Ge on Al's site next to a vacancy of Al in wurtzite AlN (space group P63mc) (charge +1, spin 3/2, about Cs symmetry, nucleus: Al with 4 N at 1.87 to 1.90 Å, 3.18 Å from the atom with the most spin, mean of 2 alike) was studied in DD-PBE0 on HSE06 geometries (remark: the isotropic part lacks core polarization), where its ²⁷Al isotropic hyperfine coupling constant equals -9.46 MHz and its b(²⁷Al) = (A∥ − A_iso)/2 equals 0.32 MHz.
Within DD-PBE0 on HSE06 geometries, Ga on Al's site next to Zn on Al's site in α-Al2O3 (space group R-3c) (charge +1, spin 1, about C1 symmetry, nucleus: Al with 6 O at 1.83 to 1.99 Å, 1.89 Å from the atom with the most spin) (remark: HSE06, which gave the structure, may spread the hole too far; the isotropic part lacks core polarization) is found to have a ²⁷Al isotropic hyperfine coupling constant of -12.3 MHz and a b(²⁷Al) = (A∥ − A_iso)/2 of 0.64 MHz.